Simulation summary

crystal & case & functional & remark & gain ΔN$_{s}$ in sphere-integrated s-state occupation, referenced to the same atom in the defect-free system \\
\hline
InGaZnO$_{4}$ in a low-density amorphous state at 5.24 g/cm³ & Ga atom (with a share of the trapped electrons; neighbours O at 1.87, 1.88 and 1.92 Å; nearest metal Ga at 2.57 Å; 1.5 Å from the defect) at an O vacancy (charge 0; the missing O was bonded to 2 Ga and 2 Zn; nearest metals Ga at 1.5 Å, Ga at 1.6 Å, Zn at 2.5 Å, Zn at 3.3 Å and Zn at 3.6 Å) & DFT (r2SCAN) & a learned potential made the glass & 0.08 \\